Calculated properties

With DFT-PBEsol, we obtain for W3VCrN5 (R3m) (remark: not the ground state) a density of states within about 0.2 eV of the Fermi level of 0.616 states/eV per atom, a spin polarisation near the Fermi level of 13.46 % and a largest spin moment on one atom of 2.371 μB. Calculations on HfTi2Se6 (C2/m) ((001)-plane biaxial strain: -2.4%) with v2-sregTM yield a density of states within about 0.2 eV of the Fermi level of 0.106 states/eV per atom. Calculations on La2CoPtC (P4/mmm) with DFT-PBEsol yield a density of states within about 0.2 eV of the Fermi level of 0.518 states/eV per atom, a shear modulus (Hill average) of 39.10 GPa, a Young's modulus (Hill average) of 105.2 GPa, an elastic constant C11 of 188.2 GPa, an elastic constant C12 of 74.57 GPa and an elastic constant C13 of 46.60 GPa. Calculations on Cs2Sc2Bi2S (I4/mmm) with DFT-HSE06 yield a density of states within about 0.2 eV of the Fermi level of 0.193 states/eV per atom. Calculations on HfZrTaSe6 (P3m1) ((0001)-plane biaxial strain: +0.5%) with HSE06+D3(BJ) yield a density of states within about 0.2 eV of the Fermi level of 0.237 states/eV per atom. With HSE03, we obtain for Sc2MnCdC (P4/mmm) (in the Sc2MnAuC lattice) (remark: doubtful) a density of states within about 0.2 eV of the Fermi level of 0.421 states/eV per atom. Calculations on AlSn (P-6m2) with DFT-r2SCAN yield a density of states within about 0.2 eV of the Fermi level of 0.511 states/eV per atom. Calculations on YIr2In (P63/mmc) (+4.5% uniaxial strain along [1-100]) with DFT-r2SCAN (remark: doubtful: the average over energy may be far from the value at the Fermi level itself, and can even change the other way) yield a density of states within about 0.2 eV of the Fermi level of 1.000 states/eV per atom. With HISS, we obtain for Y3PdNiCuSi3 (P-6) (under biaxial strain of +2.4% in the (0001) plane, other dimensions fixed) a density of states within about 0.2 eV of the Fermi level of 0.212 states/eV per atom, an energy relative to the unstrained cell of 14.34 meV/atom and a mean in-plane stress, positive in tension of 5.170 GPa. With DFT-HSE06, we obtain for TiRuAl5 (P4/mmm) ((001)-plane biaxial strain: -3%) a density of states within about 0.2 eV of the Fermi level of 0.247 states/eV per atom. With DFT-r2SCAN, we obtain for Zr6AlCrO2 (Amm2) (under 4 GPa) a density of states within about 0.2 eV of the Fermi level of 0.674 states/eV per atom. With DFT-r2SCAN, we obtain for Zr3AlN (Cmcm) ((010)-plane biaxial strain: +0.8%) a density of states within about 0.2 eV of the Fermi level of 0.517 states/eV per atom, an energy relative to the unstrained cell of 1.940 meV/atom and a mean in-plane stress, positive in tension of 2.266 GPa.